Computed values

We ran r²SCAN on the (01-15) surface of Fe2Co2Al (R-3m) (remark: on (01−15), O next to Fe, H to Co and Fe) and found that its r2SCAN H2O* dissociation barrier is 0.64 eV, its r2SCAN H2O(g) dissociative chemisorption barrier is 0.08 eV and its ETS(H2O dissociation, r²SCAN) is 0.078 eV. When monoclinic copper zinc germanium sulfide (Pc, No. 7) is calculated with r²SCAN, the hydrogenic donor binding energy is 28.0 meV, the effective donor Bohr radius aD is 26.0 Å and the static dielectric constant for point-charge screening is 9.9. When orthorhombic MoPRu(210) (Pnma, No. 62) is calculated with r²SCAN+rVV10, the work function φ is 4.65 eV. When rhombohedral PtSi64(01-12) (R-3m, No. 166) is calculated with r²SCAN, the γ_surf is 1.54 J/m².